| Crystal | Symmetry | System | Functional | Result |
|---|---|---|---|---|
| cubic indium(III) arsenide | F-43m, No. 216 | [210] tensile deformation with full transverse and shear relaxation | r2SCAN | ε_trans (⊥ load, ⊥ [001]) at ε_axial = +1% -0.2 %; ε_trans (⊥ load, ⊥ [001]) at ε_axial = +2.5% -0.4 %; ε_trans (⊥ load, ⊥ [001]) at ε_axial = +5% -0.7 %; ε_trans (⊥ load, ⊥ [001]) at ε_axial = +7.5% -0.8 %; ε_trans (⊥ load, ⊥ [001]) at ε_axial = +10% -0.9 %; ε_trans (⊥ load, ⊥ [001]) at ε_axial = +12.5% -0.8 % |
| cubic strontium fluoride | Fm-3m, No. 225 | fluorite structure, uniaxial tension along [110], all other stress components relaxed | r2SCAN | ε_trans (⊥ load, ⊥ [001]) at ε_axial = +1% -0.4 %; ε_trans (⊥ load, ⊥ [001]) at ε_axial = +2.5% -0.9 %; ε_trans (⊥ load, ⊥ [001]) at ε_axial = +5% -1.7 %; ε_trans (⊥ load, ⊥ [001]) at ε_axial = +7.5% -2.5 %; ε_trans (⊥ load, ⊥ [001]) at ε_axial = +10% -3.1 %; ε_trans (⊥ load, ⊥ [001]) at ε_axial = +12.5% -3.7 % |
| Mo | Im-3m | ordered alloy with Ir on 1 of 16 Mo sites, neutral Mo15Ir cell of symmetry Pm-3m, in tension along [100], other stresses relaxed | r2SCAN | lateral strain in the [010] direction at 1% elongation -0.3 %; lateral strain in the [010] direction at 2.5% elongation -0.7 %; lateral strain in the [010] direction at 5% elongation -1.3 %; lateral strain in the [010] direction at 7.5% elongation -2.0 %; lateral strain in the [010] direction at 10% elongation -2.8 %; lateral strain in the [010] direction at 11.2% elongation -3.2 % |
| copper | Fm-3m, No. 225 | ordered alloy formed by replacing 1 out of every 16 Cu atoms with Ge, charge-neutral Cu15Ge supercell (Im-3m) under uniaxial tensile stress along [110] | r2SCAN | lateral strain in the [001] direction at 1% elongation -0.8 %; lateral strain in the [001] direction at 2.5% elongation -2.2 %; lateral strain in the [001] direction at 5% elongation -4.5 %; lateral strain in the [001] direction at 6.2% elongation -5.8 %; lateral strain in the [001] direction at 7.5% elongation -7.2 %; lateral strain in the [001] direction at 8.1% elongation -7.9 % |
| tungsten | Im-3m, No. 229 | ordered alloy formed by replacing 1 out of every 16 W atoms with As, uncharged W15As ordered cell, symmetry Pm-3m, pulled along [100] under uniaxial stress | r2SCAN | lateral strain in the [010] direction at 14.2% elongation -4.5 %; lateral strain in the [010] direction at 15% elongation -4.8 %; lateral strain in the [010] direction at 16.2% elongation -5.3 %; lateral strain in the [010] direction at 17.5% elongation -5.8 % |
| NbSi2 | P6222 | C40 structure, in tension along [0001], other stresses relaxed | r2SCAN | ε_trans (⊥ load, ⊥ [2-1-10]) at ε_axial = +1% -0.2 %; ε_trans (⊥ load, ⊥ [2-1-10]) at ε_axial = +2.5% -0.5 %; ε_trans (⊥ load, ⊥ [2-1-10]) at ε_axial = +5% -0.9 %; ε_trans (⊥ load, ⊥ [2-1-10]) at ε_axial = +7.5% -1.4 %; ε_trans (⊥ load, ⊥ [2-1-10]) at ε_axial = +10% -1.7 %; ε_trans (⊥ load, ⊥ [2-1-10]) at ε_axial = +12.5% -2.0 % |
| ZnO | P63mc | wurtzite structure, in compression along [2-1-10], other stresses relaxed | r2SCAN | transverse strain along [0001] at 0.8% compressive strain 0.2 %; transverse strain along [0001] at 2% compressive strain 0.5 %; transverse strain along [0001] at 4% compressive strain 1.1 %; transverse strain along [0001] at 6% compressive strain 1.5 %; transverse strain along [0001] at 8% compressive strain 1.9 %; transverse strain along [0001] at 10% compressive strain 2.3 % |